Y(CN2)F (space group P21/m) (for T = 300 K) was studied in r2SCAN, where its lattice thermal conductivity within one 100 nm grain (a) equals 4.6 W/(m K), its lattice thermal conductivity within one 100 nm grain (b) equals 5.6 W/(m K) and its lattice thermal conductivity within one 100 nm grain (c) equals 4.0 W/(m K).

edgarbaileyite (Hg6Si2O7) (for T = 300 K) was studied in r2SCAN, where its lattice thermal conductivity within one 100 nm grain (a) equals 2.2 W/(m K), its lattice thermal conductivity within one 100 nm grain (b) equals 0.73 W/(m K) and its lattice thermal conductivity within one 100 nm grain (c) equals 0.69 W/(m K).

Within r2SCAN, BaGe2P2 (space group P42mc) (for T = 600 K) is found to have a lattice thermal conductivity within one 100 nm grain (a) of 0.82 W/(m K), a lattice thermal conductivity within one 100 nm grain (b) of 0.82 W/(m K) and a lattice thermal conductivity within one 100 nm grain (c) of 0.77 W/(m K).

Within r2SCAN, vanadium(III) nitride (space group I41md) (for T = 600 K) is found to have a lattice thermal conductivity within one 100 nm grain (a) of 42 W/(m K), a lattice thermal conductivity within one 100 nm grain (b) of 42 W/(m K) and a lattice thermal conductivity within one 100 nm grain (c) of 28 W/(m K).

SrCaCdP2 (space group Cmc21) (at 600 K) was studied in r2SCAN+rVV10, where its lattice thermal conductivity within one 100 nm grain (a) equals 1.5 W/(m K), its lattice thermal conductivity within one 100 nm grain (b) equals 0.88 W/(m K) and its lattice thermal conductivity within one 100 nm grain (c) equals 0.91 W/(m K).

Within r2SCAN, MgZnSi2P4 (space group I-4) (for T = 600 K) is found to have a lattice thermal conductivity within one 100 nm grain (a) of 4.4 W/(m K), a lattice thermal conductivity within one 100 nm grain (b) of 4.4 W/(m K) and a lattice thermal conductivity within one 100 nm grain (c) of 4.1 W/(m K).

HfSnO4 (space group Cmmm) (for T = 300 K) was studied in r2SCAN, where its lattice thermal conductivity within one 100 nm grain (a) equals 14 W/(m K), its lattice thermal conductivity within one 100 nm grain (b) equals 13 W/(m K) and its lattice thermal conductivity within one 100 nm grain (c) equals 26 W/(m K).

YAgO2 (space group P63/mmc) (for T = 300 K) was studied in r2SCAN, where its lattice thermal conductivity within one 100 nm grain (a) equals 8.3 W/(m K), its lattice thermal conductivity within one 100 nm grain (b) equals 8.3 W/(m K) and its lattice thermal conductivity within one 100 nm grain (c) equals 14 W/(m K).

MgTe6O13 (space group R-3) (for T = 300 K) was studied in r2SCAN, where its lattice thermal conductivity within one 100 nm grain (a) equals 1.4 W/(m K), its lattice thermal conductivity within one 100 nm grain (b) equals 1.4 W/(m K) and its lattice thermal conductivity within one 100 nm grain (c) equals 1.2 W/(m K).

molybdenum(III) bromide (space group P63/mcm) (for T = 300 K) was studied in r2SCAN+U+rVV10, where its lattice thermal conductivity within one 100 nm grain (a) equals 0.49 W/(m K), its lattice thermal conductivity within one 100 nm grain (b) equals 0.49 W/(m K) and its lattice thermal conductivity within one 100 nm grain (c) equals 8.3 W/(m K).

Within r2SCAN+rVV10, Zn2SnSe4 (space group I-42m) (for T = 600 K) is found to have a lattice thermal conductivity within one 100 nm grain (a) of 1.6 W/(m K), a lattice thermal conductivity within one 100 nm grain (b) of 1.6 W/(m K) and a lattice thermal conductivity within one 100 nm grain (c) of 2.3 W/(m K).

Within r2SCAN+U, AlCrW2O8 (space group P2/c) (for T = 600 K) is found to have a lattice thermal conductivity within one 100 nm grain (a) of 4.1 W/(m K), a lattice thermal conductivity within one 100 nm grain (b) of 3.4 W/(m K) and a lattice thermal conductivity within one 100 nm grain (c) of 3.6 W/(m K).

manganous sulfate (space group Pmn21) (for T = 600 K) was studied in r2SCAN+U, where its lattice thermal conductivity within one 100 nm grain (a) equals 1.5 W/(m K), its lattice thermal conductivity within one 100 nm grain (b) equals 1.4 W/(m K) and its lattice thermal conductivity within one 100 nm grain (c) equals 1.5 W/(m K).

Sr2SnSe3F2 (space group Pnma) (for T = 300 K) was studied in r2SCAN, where its lattice thermal conductivity within one 100 nm grain (a) equals 1.0 W/(m K), its lattice thermal conductivity within one 100 nm grain (b) equals 0.68 W/(m K) and its lattice thermal conductivity within one 100 nm grain (c) equals 0.82 W/(m K).

nickel tungsten oxide (space group C2/m) (for T = 600 K) was studied in r2SCAN+U, where its lattice thermal conductivity within one 100 nm grain (a) equals 2.3 W/(m K), its lattice thermal conductivity within one 100 nm grain (b) equals 2.1 W/(m K) and its lattice thermal conductivity within one 100 nm grain (c) equals 2.4 W/(m K).

MgSiAsP (space group Cc) (at 600 K) was studied in r2SCAN, where its lattice thermal conductivity within one 100 nm grain (a) equals 4.4 W/(m K), its lattice thermal conductivity within one 100 nm grain (b) equals 4.0 W/(m K) and its lattice thermal conductivity within one 100 nm grain (c) equals 4.1 W/(m K).

MgZn2S3 (space group Imm2) (at 600 K) was studied in r2SCAN, where its lattice thermal conductivity within one 100 nm grain (a) equals 4.8 W/(m K), its lattice thermal conductivity within one 100 nm grain (b) equals 3.6 W/(m K) and its lattice thermal conductivity within one 100 nm grain (c) equals 3.6 W/(m K).

PdAu2F8 (space group P21/c) (for T = 300 K) was studied in r2SCAN, where its lattice thermal conductivity within one 100 nm grain (a) equals 0.83 W/(m K), its lattice thermal conductivity within one 100 nm grain (b) equals 1.9 W/(m K) and its lattice thermal conductivity within one 100 nm grain (c) equals 1.6 W/(m K).

LiNdTi2O6 (space group Pmc21) (at 600 K) was studied in r2SCAN, where its lattice thermal conductivity within one 100 nm grain (a) equals 2.4 W/(m K), its lattice thermal conductivity within one 100 nm grain (b) equals 2.2 W/(m K) and its lattice thermal conductivity within one 100 nm grain (c) equals 2.2 W/(m K).

Within r2SCAN, SrTaAsO6 (space group P312) (at 600 K) is found to have a lattice thermal conductivity within one 100 nm grain (a) of 2.6 W/(m K), a lattice thermal conductivity within one 100 nm grain (b) of 2.6 W/(m K) and a lattice thermal conductivity within one 100 nm grain (c) of 1.4 W/(m K).

Within r2SCAN, gallium(III) fluoride (space group Cmcm) (for T = 600 K) is found to have a lattice thermal conductivity within one 100 nm grain (a) of 2.5 W/(m K), a lattice thermal conductivity within one 100 nm grain (b) of 2.3 W/(m K) and a lattice thermal conductivity within one 100 nm grain (c) of 3.1 W/(m K).

sederholmite (nickel monoselenide) (for T = 600 K) was studied in r2SCAN, where its lattice thermal conductivity within one 100 nm grain (a) equals 2.3 W/(m K), its lattice thermal conductivity within one 100 nm grain (b) equals 2.3 W/(m K) and its lattice thermal conductivity within one 100 nm grain (c) equals 2.2 W/(m K).

Within r2SCAN+rVV10, K4BeAs2 (space group R-3m) (for T = 300 K) is found to have a lattice thermal conductivity within one 100 nm grain (a) of 1.2 W/(m K), a lattice thermal conductivity within one 100 nm grain (b) of 1.2 W/(m K) and a lattice thermal conductivity within one 100 nm grain (c) of 0.96 W/(m K).

indium orthophosphate (space group I41/amd) (for T = 600 K) was studied in r2SCAN, where its lattice thermal conductivity within one 100 nm grain (a) equals 3.1 W/(m K), its lattice thermal conductivity within one 100 nm grain (b) equals 3.1 W/(m K) and its lattice thermal conductivity within one 100 nm grain (c) equals 4.4 W/(m K).